DFT results

| Formula | Symmetry | System | Method | Remark | Highest Γ-point phonon frequency [1/cm] |
|---|---|---|---|---|---|
| TiNbAl | P63/mmc | +2.4% shear strain between [11-20] and [1-100] | MACE-MPA-0 (machine-learned potential) | without LO-TO splitting | 351 |